Calculated properties

compound; symmetry; functional; result
HfO3Sn; R-3c, #167; r2SCAN+rVV10; net magnetic moment 0.00 μB/atom
NiS2Zr; C2/m, #12; hybrid DFT (HSE06); computed band gap 0.00 eV